Simulation summary

| crystal | system | theory | remark | binding energy Eb of the iridium 4f7/2 level with respect to the Fermi energy after calibration to one experimental line [eV] | Ir 4f7/2 core-level shift with respect to the substrate line [eV] |
|---|---|---|---|---|---|
| (111) surface of iridium with 25% of its fcc hollows occupied by oxygen in a 2×2 superstructure | surface Ir atom (bonded to 9 Ir, and to C and Co of the adsorbate; 1.1 Å below the adsorbate-free surface's top heavy atom; one of 2 alike) beside reacted dicobalt hexacarbonyl tert-butylacetylene (split into C10H10Co2O4 (on Ir), CO (on Ir and O) and CO2 (with O from the slab, with no bond to the surface)), surface coverage 0.98 nm⁻² | PBEsol ΔSCF on r²SCAN+rVV10 geometries | its lab check passed, but had no case like this; other products may be lower | 60.65 | -0.16 |